Simulation summary

Pb3O4 (Pbam), +0.5% uniaxial strain along [100] by SOGGA11 => electron effective mass 0.57 electron masses
Sr2ZrTiN4 (strontium zirconium titanium nitride) (P4mm) by r²SCANh => theoretical band gap 1.94 eV
Hf2O3 (hafnium oxide) (C2/m), uniaxially strained by +1.5% along [010] by r²SCAN+SOC => density of states within about 0.2 eV of the Fermi level 0.344 states/eV per atom
ordered Ta0.8Nb0.2Mo (P4/mmm) by GGA-PBEsol => theoretical band gap 0.00 eV